Simulation summary

FrK2AgAu2Bi2 (C2/m)
functional: HSE06 hybrid DFT
average distance between Au and its 2 nearest neighbours: 2.755 Å
average distance between Ag and its 2 nearest neighbours: 2.808 Å

La-Ru-Cu-Au compound La4RuCu2Au (Pmm2, no. 25)
functional: r2SCAN meta-GGA
average distance between Au and its 2 nearest neighbours: 3.131 Å